| compound | symmetry | case | method | surface energy [J/m2] |
|---|---|---|---|---|
| GaHg₂AgSCl₃ | P1̄, No. 2 | (011) surface | r2SCAN | 0.10 |